HSE06 on r2SCAN geometries run on amorphous oxide with a metal composition of In:Ga:Zn = 3:2:1, O atom (bonded to 2 Ga and 1 Zn; 2.86 Å from the defect) at interstitial H (charge -1; as H on metal; nearest metals Zn at 1.7 Å, Zn at 1.8 Å, Ga at 3.1 Å, Zn at 3.1 Å and Ga at 3.2 Å) (remark: such values missed their lab check; a learned potential made the glass; usually not the lowest form at this charge) finished: oxygen-17 quadrupolar coupling C_Q = 5.36 MHz